r2SCAN meta-GGA predicts that K8SrCdW4ReO20(AsO4) (P1) has a compression modulus of 28 GPa.